Q: What does r2SCAN give for an In atom (bonded to 6 O at 2.14 to 2.38 Å) in non-crystalline InGaZnO4 (defect-free, quenched sample 5) (remark: such values missed their lab check, which had only other elements; a learned potential made the glass; the sign means little, as η is near 1)?
A: The ¹¹⁵In nuclear quadrupole coupling constant (C_Q) is 151 MHz and the ηQ is 0.94.